With hybrid DFT (HSE06), we obtain for the Cd_Sb defect (5-fold site) in strontium rhodium bismuth antimonide Sr2Rh4BiSb3 in C222 (site fraction 1/9) a density of states within about 0.4 eV of the Fermi level of 0.426 states/eV per atom. With hybrid DFT (HSE06), we obtain for the Zr_Ca defect in calcium cobalt phosphide CaCo4P2 in P4_2/mnm (site fraction 1/4) (remark: doubtful: the cell isn't fully relaxed) a density of states within about 0.4 eV of the Fermi level of 0.512 states/eV per atom. Calculations on a (010) film of Sr2FeTaO6 (about 11 Å thick, with Se for the outermost O) with DFT (r2SCAN) yield a computed band gap of 0.00 eV. Calculations on the Ti_Ni⁰ defect in TiPdNiAl intermetallic in F-43m (pure-element reservoirs, 32-atom supercell) with DFT (PBEsol) yield a defect formation energy of 0.96 eV. With r²SCAN+D3(BJ)-ATM, we obtain for the Sb_Zn defect (4-fold site) in Zn3Ga2Si3N8 in Cmm2 (site fraction 1/6) a computed gap between filled and empty levels of 0.000 eV. With HISS, we obtain for Zn2GaNO2 (100) in Cmc2_1 (film thickness 4.8 Å) an ionization energy of 6.55 eV. Calculations on a neutral O interstitial in InGaSeTe in P3m1 (36-atom cell) with HSE06+D3(BJ) yield a computed widest gap near the Fermi level of 0.670 eV and a computed gap between filled and empty levels of 0.670 eV. Calculations on the chromium cobalt germanide CrCoGe in P6_3/mmc with DFT (r2SCAN) yield a density of states within about 0.4 eV of the Fermi level of 0.567 states/eV per atom, a spin polarisation near the Fermi level of 23.83 % and a largest spin moment on one atom of 2.877 μB. Calculations on Ca3RhSn3 intermetallic in C2/m with r²SCAN+rVV10 (remark: doubtful: it includes the strain energy of another functional's geometry) yield an energy of formation of -0.75 eV/atom. Calculations on the (010) face of tantalum molybdenum carbide Ta2Mo2C3 in C2/m (film thickness 4.6 Å) with AM05 yield a work function of 3.72 eV. Calculations on ordered Ga0.4Al0.5In0.1P0.4Sb0.6 in Cm with DFT (r2SCAN) yield a density of 4.428 g/cm³, a mean distance to the nearest neighbour of 2.492 Å, a lattice constant a of 34.46 Å, a lattice constant b of 4.181 Å, a lattice constant c of 7.219 Å and a β of the conventional cell of 94.10 °. Calculations on the C_i⁰ defect in Fe3Co4 intermetallic in I4/mmm (Fe-rich limit, 35-atom supercell) with DFT (PBEsol) yield a defect formation energy of 1.12 eV.